rock-salt Ga<sub>0.75</sub>Sc<sub>0.25</sub>N doped with 8.33 at.% In (cation basis), stress-free, one quasi-random Ga32Sc12In4N48 cell / LDA (remark: the same calculation in r2SCAN+rVV10 missed its lab check) / energy referenced to the wurtzite polymorph: 429.7 meV per formula unit
rock-salt GaN doped with 25 at.% Sc (cation basis), stress-free, one quasi-random Ga36Sc12N48 cell / r²SCAN (remark: the same calculation in r2SCAN+rVV10 missed its lab check) / energy referenced to the wurtzite polymorph: 528.8 meV per formula unit
cubic zinc-blende AlN with 8.33% of the cations substituted by Zn and 8.33% by Hf, stress-free, one quasi-random Al40Zn4Hf4N48 cell / r2SCAN+rVV10 (remark: not checked against measurements) / energy referenced to the wurtzite polymorph: 38.0 meV per formula unit
cubic zinc-blende GaN with 8.33% of the cations substituted by Mg and 8.33% by Zr, stress-free, one quasi-random Ga40Mg4Zr4N48 cell / HSE06 on r2SCAN+rVV10 geometries (remark: not checked against measurements) / energy referenced to the wurtzite polymorph: 25.1 meV per formula unit
rock salt ZnO with Mg on 50% of the cation sites, stress-free, one quasi-random Zn24Mg24O48 cell / r²SCAN (remark: the same calculation in r2SCAN+rVV10 missed its lab check) / energy referenced to the wurtzite polymorph: -7.3 meV per formula unit
zinc blende ZnO with Be on 4.17% of the cation sites, stress-free, one quasi-random Zn46Be2O48 cell / r²SCAN (remark: not checked against measurements) / energy referenced to the wurtzite polymorph: 16.2 meV per formula unit
(Zn, O)-codoped rock-salt GaN with 4.17% of the cations replaced by Zn and 4.17% of the anions by O, stress-free, one quasi-random Ga46Zn2N46O2 cell / PBEsol (remark: the same calculation in r2SCAN+rVV10 missed its lab check) / energy referenced to the wurtzite polymorph: 820.5 meV per formula unit
Al<sub>0.67</sub>Sc<sub>0.33</sub>N, layered hexagonal, buckling suppressed by constraint, Ge dopant on 6.25% and compensating V<sub>cation</sub> on 2.08% of cation sites, stress-free, one quasi-random Al28Sc16Ge3N48 cell / HSE06 on r2SCAN+rVV10 geometries (remark: not checked against measurements) / energy referenced to the wurtzite polymorph: 100.2 meV per formula unit
hexagonal ZnO (layered, sheets fixed flat) with an average Mg cation-site occupancy of 25% and the dopants in successively filled adjacent layers perpendicular to c, stress-free, Zn36Mg12O48 cell / r²SCAN (remark: not checked against measurements) / energy referenced to the wurtzite polymorph: 68.3 meV per formula unit
layered hexagonal (held flat) AlN with Ca on 4.17% of the cation sites and V on 2.08% of the cation sites, stress-free, one quasi-random Al45Ca2VN48 cell / PBEsol (remark: not checked against measurements) / energy referenced to the wurtzite polymorph: 164.0 meV per formula unit
zinc blende ZnO, stress-free / LDA (remark: not checked against measurements) / energy referenced to the wurtzite polymorph: 13.2 meV per formula unit
rock-salt AlN doped with 25 at.% In (cation basis), stress-free, one quasi-random Al36In12N48 cell / LDA (remark: the same calculation in r2SCAN+rVV10 missed its lab check) / energy referenced to the wurtzite polymorph: 445.0 meV per formula unit
GaN in the flat-layer P6_3/mmc-type hexagonal structure (planarity imposed), 4.17% of cation sites occupied by Sb, stress-free, one quasi-random Ga46Sb2N48 cell / PBEsol (remark: not checked against measurements) / energy referenced to the wurtzite polymorph: 462.8 meV per formula unit
layered hexagonal (held flat) ZnO with Cd on 33.3% of the cation sites, stress-free, one quasi-random Zn32Cd16O48 cell / LDA (remark: not checked against measurements) / energy referenced to the wurtzite polymorph: 100.5 meV per formula unit
vacancy-compensated layered hexagonal GaN (buckling fixed at zero, 18.8 cation% Be, 6.25% of N sites vacant), stress-free, one quasi-random Ga39Be9N45 cell / r2SCAN+rVV10 (remark: not checked against measurements) / energy referenced to the wurtzite polymorph: 406.9 meV per formula unit
zinc blende GaN with Ca on 4.17% of the cation sites and Si on 4.17% of the cation sites, stress-free, one quasi-random Ga44Ca2Si2N48 cell / HSE06 on r2SCAN+rVV10 geometries (remark: not checked against measurements) / energy referenced to the wurtzite polymorph: 33.5 meV per formula unit
zinc blende GaN, stress-free / RPA@r2SCAN on r2SCAN+rVV10 geometries (remark: not checked against measurements) / energy referenced to the wurtzite polymorph: 17.9 meV per formula unit
AlN in the flat-layer P6_3/mmc-type hexagonal structure (planarity imposed), 16.7% of cation sites occupied by B, stress-free, one quasi-random Al40B8N48 cell / HSE06 on r2SCAN+rVV10 geometries (remark: not checked against measurements) / energy referenced to the wurtzite polymorph: 299.1 meV per formula unit
NaCl-type AlN with 4.17% Li and 8.33% Ti substitution on the cation sublattice, stress-free, one quasi-random Al42Ti4Li2N48 cell / LDA (remark: the same calculation in r2SCAN+rVV10 missed its lab check) / energy referenced to the wurtzite polymorph: 104.3 meV per formula unit
Al<sub>0.83</sub>Sc<sub>0.17</sub>N in the flat-layer P6_3/mmc-type hexagonal structure (planarity imposed), 12.5% of cation sites occupied by Lu, stress-free, one quasi-random Al34Sc8Lu6N48 cell / LDA (remark: not checked against measurements) / energy referenced to the wurtzite polymorph: 79.2 meV per formula unit
zinc blende Al0.83Sc0.17N with Gd on 2.08% of the cation sites, stress-free, one quasi-random Al39Sc8GdN48 cell / r²SCAN (remark: not checked against measurements) / energy referenced to the wurtzite polymorph: 75.3 meV per formula unit
rock salt AlN with Be on 4.17% of the cation sites and O on 4.17% of the anion sites, stress-free, one quasi-random Al46Be2N46O2 cell / LDA (remark: the same calculation in r2SCAN+rVV10 missed its lab check) / energy referenced to the wurtzite polymorph: 203.1 meV per formula unit
layered hexagonal GaN co-doped with 16.7 cat% Zn and 16.7 cat% Zr, held flat, stress-free, one quasi-random Ga32Zn8Zr8N48 cell / r²SCAN (remark: not checked against measurements) / energy referenced to the wurtzite polymorph: 286.1 meV per formula unit
zinc blende Al0.83Sc0.17N with La on 8.33% of the cation sites, stress-free, one quasi-random Al36Sc8La4N48 cell / r²SCAN (remark: not checked against measurements) / energy referenced to the wurtzite polymorph: 68.0 meV per formula unit